First-principles data

| crystal | symmetry | case | functional | remark | result |
|---|---|---|---|---|---|
| Nb5Si3 | P63/mcm | - | r²SCAN-L | - | DOS near E_F (about ±0.4 eV) 0.694 states/eV per atom |
| Ca2Zn3Ga4Sn | P-4m2 | - | AM05 | - | DOS near E_F (about ±0.4 eV) 0.265 states/eV per atom |
| tetragonal Mg₄Ca₃Sr | P4/mmm | neutral Sr on the Mg site (SrMg), 32 atoms per supercell | DFT-PBEsol | - | DOS near E_F (about ±0.4 eV) 0.871 states/eV per atom |
| PtNi6Ge | P-6m2 | neutral Ni vacancy (site 1 of 2), 24-atom cell | hybrid DFT (HSE06) | - | DOS near E_F (about ±0.4 eV) 0.312 states/eV per atom; spin polarization ratio near the Fermi energy -16.84 %; total magnetic moment per cell 13.68 μ_B; maximum local spin moment 0.899 μ_B |
| rhombohedral BiY₂Te | R3̄m | neutral missing Te atom (VTe), 28 atoms per supercell | HISS | - | DOS near E_F (about ±0.4 eV) 0.365 states/eV per atom |
| monoclinic WTa₃S₇Se | Cm | neutral N interstitial defect (Nᵢ), 36 atoms per supercell | rev-vdW-DF2 | - | DOS near E_F (about ±0.4 eV) 0.429 states/eV per atom |
| tetragonal Pt₂Rh₅ | I4/mmm | neutral missing Rh atom (VRh) (site 2 of 3), 35 atoms per supercell | DFT-PBEsol | - | DOS near E_F (about ±0.4 eV) 1.384 states/eV per atom |
| trigonal In₃Pt₂RhLa₃ | P31m | Al-on-In substitution (AlIn), 1/9 substitution | hybrid DFT (HSE06) | - | DOS near E_F (about ±0.4 eV) 0.545 states/eV per atom |
| CrPd14Ag | P4/mmm | - | hybrid DFT (HSE06) | - | DOS near E_F (about ±0.4 eV) 0.599 states/eV per atom; spin polarization ratio near the Fermi energy -54.63 %; maximum local spin moment 3.543 μ_B |
| tetragonal Ga₃AuBa₂Ge₄ | P4̄m2 | - | rMS-RPBEl | - | DOS near E_F (about ±0.4 eV) 0.340 states/eV per atom |
| Ba4Au3Al | Pmm2 | - | OFR2 | - | DOS near E_F (about ±0.4 eV) 0.791 states/eV per atom |
| 4Hb-tantalum diselenide | - | In-on-Ta substitution (InTa) (site 1 of 2), 1/16 substitution | rVV10 | doubtful: the cells may differ in a second way, such as a distortion that only some of them made, so their differences needn't come from the stated change | DOS near E_F (about ±0.4 eV) 0.541 states/eV per atom |
| trigonal VMo₃S₆Se₂ | P3m1 | neutral S on the Se site (S_Se) (site 1 of 2), 36 atoms per supercell | vdW-DF2 | - | DOS near E_F (about ±0.4 eV) 0.170 states/eV per atom; spin polarization ratio near the Fermi energy -29.94 %; total magnetic moment per cell 2.428 μ_B; maximum local spin moment 0.756 μ_B |
| BaIrIn4 | Pmma | Ge substituting for In (next to 2 Ir), 1 in 16 | HISS | - | DOS near E_F (about ±0.4 eV) 0.224 states/eV per atom |
| Pt3O4 | Pm-3n | - | LAK | - | DOS near E_F (about ±0.4 eV) 0.613 states/eV per atom |
| tetragonal AlAu₂Pd₂ | I4/mmm | - | DFT (LDA) | - | DOS near E_F (about ±0.4 eV) 0.316 states/eV per atom |
| orthorhombic Ti₄N₃ | Cmmm | Sn-on-Ti substitution (SnTi) (5-fold site), 1/16 substitution | DFT-PBEsol | - | DOS near E_F (about ±0.4 eV) 0.501 states/eV per atom |
| Ca2AgSi3 | Fmmm | - | HISS | - | DOS near E_F (about ±0.4 eV) 0.126 states/eV per atom |
| Fe4Pt3Ni7 | P4/mmm | Co substituting for Fe (site 2 of 2), 25% Co | DFT-PBEsol | - | DOS near E_F (about ±0.4 eV) 1.205 states/eV per atom; spin polarization ratio near the Fermi energy -46.96 %; total magnetic moment per cell 15 μ_B; maximum local spin moment 2.711 μ_B |
| T2-Ta5B2Si | I4/mcm | - | r²SCAN-L | - | DOS near E_F (about ±0.4 eV) 0.326 states/eV per atom |
| triclinic MoTi₄ | P1̄ | neutral Ti on the Mo site (TiMo), 30 atoms per supercell | hybrid DFT (HSE06) | - | DOS near E_F (about ±0.4 eV) 0.848 states/eV per atom |
| Ni2Au3CuSn6 | P-31m | Zn substituting for Au (next to 2 Ni and 6 Sn), 1 in 9 | DFT (r2SCAN) | - | DOS near E_F (about ±0.4 eV) 0.379 states/eV per atom |
| monoclinic Pd₃CoSi₄ | Pm | As-on-Si substitution (AsSi) (site 4 of 4), 1/16 substitution | DFT-PBEsol | - | DOS near E_F (about ±0.4 eV) 0.289 states/eV per atom |
| rhombohedral Al₂Ta₂Ti₃C₃ | R3m | Zn-on-Al substitution (ZnAl) (next to 6 Al, 3 Ta and 3 Ti), 1/8 substitution | r²SCAN+SOC | - | DOS near E_F (about ±0.4 eV) 0.331 states/eV per atom |
| trigonal Sn₇Nb₁₀ | P3̄1m | - | DFT-PBEsol | - | DOS near E_F (about ±0.4 eV) 0.653 states/eV per atom |
| orthorhombic SnGa₂Ca | Pnma | - | HISS | - | DOS near E_F (about ±0.4 eV) 0.172 states/eV per atom |
| cabriite (SnCuPd₂) | - | neutral Sn on the Cu site (SnCu) (next to 2 Cu, 6 Pd and 4 Sn), 32 atoms per supercell | DFT-PBEsol | - | DOS near E_F (about ±0.4 eV) 0.477 states/eV per atom |
| Ba2Sr2Ca3 | R-3m | neutral Ca-on-Ba antisite, 28-atom cell | r²SCAN+SOC | - | DOS near E_F (about ±0.4 eV) 1.406 states/eV per atom |
| NiAg3Cu2Al8 | Pm | - | DFT-PBEsol | - | DOS near E_F (about ±0.4 eV) 0.347 states/eV per atom; mixing energy relative to Ag₂CuAl₄ and Ni₂CuAl₄ in the R3m structure 12.67 meV atom⁻¹ |
| rhombohedral Pd₂V₂C | R3̄m | neutral B interstitial defect (Bᵢ), 35 atoms per supercell | DFT-PBEsol | - | DOS near E_F (about ±0.4 eV) 0.824 states/eV per atom |
| monoclinic Sn₄HfSe₁₀ | C2/m | - | rVV10 | doubtful: it relaxed to a cell whose proportions differ from the given one's by over 8% | DOS near E_F (about ±0.4 eV) 0.261 states/eV per atom |
| YScIr | P31m | Zr substituting for Y, 1 in 9 | r²SCAN+SOC | - | DOS near E_F (about ±0.4 eV) 0.899 states/eV per atom |